DFT results

Calculations on the protolytic elimination of HF from SiH3F + H2 to form SiH4 in the gas phase with transition-state theory with Eckart tunneling on PW6B95-D3(BJ)//ωB97X-D3(BJ) (remark: the same calculation in ωB97M-V missed its lab check on rates) yield a log10 of the rate constant in cm³ molecule⁻¹ s⁻¹ (100 °C, high-pressure limit) of -44.9, a log10 of the rate constant in cm³ molecule⁻¹ s⁻¹ (200 °C, high-pressure limit) of -37.8, a log10 of the rate constant in cm³ molecule⁻¹ s⁻¹ (300 °C, high-pressure limit) of -33.2 and a log10 of the rate constant in cm³ molecule⁻¹ s⁻¹ (400 °C, high-pressure limit) of -29.9.
With r2SCAN ΔSCF on r2SCAN+rVV10 geometries, we obtain for a C atom (bonded to 3 H and C, and to Ru of the surface) of intact adsorbed Mo(NtBu)2(NMe2)2 on Ru(0001) surface with a 1/4 ML p(2×2) oxygen adlayer in hcp hollow sites (adsorbed at an areal density of 0.57/nm²) (remark: not checked against measurements) a core-level C 1s binding-energy shift (relative to C bonded to 3 H and C in gaseous Mo(NtBu)2(NMe2)2, after adding the adsorbate-free surface's work function) of -0.42 eV, an initial-state part of the C 1s shift (relative to C bonded to 3 H and C in gaseous Mo(NtBu)2(NMe2)2, after adding the adsorbate-free surface's work function) of 1.94 eV and a final-state (screening) part of the C 1s shift (relative to C bonded to 3 H and C in gaseous Mo(NtBu)2(NMe2)2, after adding the adsorbate-free surface's work function) of -2.36 eV.
Calculations on substitutionally Al-doped w-CdS (P6₃mc), Al_Cd at 1.39% site fraction of the Cd sublattice, 2.8×10²⁰ cm⁻³ (periodic impurity array (q = 0), undoped r2SCAN+rVV10 latt. params., w/o SOC) with DFT-r2SCAN (remark: not checked against measurements) yield a shift on doping of the lowest level into which the valence band edge splits of -0.268 eV, a spectral weight of the lowest level into which the valence band edge splits of 9 %, a shift on doping of the second-lowest level into which the valence band edge splits of -0.002 eV and a spectral weight of the second-lowest level into which the valence band edge splits of 87 %.
Calculations on a Ni atom occupying a B lattice site (Ni_B) in BN [#216] (net magnetization 2 μB (q = -1), 1 μB (q = -2)) with DFT-HSE06 (remark: such energies were too low in their lab check) yield a vertical emission energy if radiative (electron capture at charge -1) of 0.24 eV, a vertical photoionization energy (electron release from charge -2) of 1.12 eV, a vertical emission energy if radiative (hole capture at charge -2) of 4.66 eV and a vertical photoionization energy (hole release from charge -1) of 5.55 eV.
With rev-vdW-DF2, we obtain for the reaction SiH3CH3* → SiH2CH3* + H* on Si-terminated tetragonal MoSi2(112) precovered with 6.5 Br per nm² (1.24 nm² cell) (remark: not checked against measurements; the surface itself rearranges; the layer rearranges into a higher form than its reference, and a lower one may exist; the layer has a lower arrangement that the search missed) a reaction energy (each species adsorbed separately) of -0.03 eV.
Calculations on antimony impurity atoms dissolved in Mo2C [#60] (chemical-potential range limited by precipitation of the pure elements or by vacancies forming spontaneously, without other compounds as competing phases) with RPBE on r2SCAN geometries (remark: not checked against measurements) yield an equilibrium activation energy of diffusion as an interstitial, from its most stable site (Mo-rich) of 4.25 eV and an equilibrium activation energy of diffusion as an interstitial, from its most stable site (C-rich) of 4.52 eV.
With PBEsol+SOC + Landauer transport, we obtain for Si at the Σ9 (114)[1-10] symmetric tilt grain boundary in bcc W (substituting for W, 2.35 solute atoms per nm²) (remark: the same calculation in r2SCAN missed its lab check on pure metals' clean boundaries; may not be converged; the boundary changed form in its last relaxation) a specific resistance added to the clean boundary's of 0.090 fΩ m², a specific resistance of 1.68 fΩ m², a mean electron reflection probability of 57.6 % and a Landauer conductance per area of 0.3421 ×10¹⁵ S/m².
Calculations on the gas-phase formation of Mo(SiCl3)F5 and SiCl3F from MoF6 and Si2Cl6 by silylation with PBE0-D3(BJ)//ωB97X-D3(BJ) (remark: not checked against measurements) yield a reaction enthalpy at 298 K of -42.3 kJ/mol.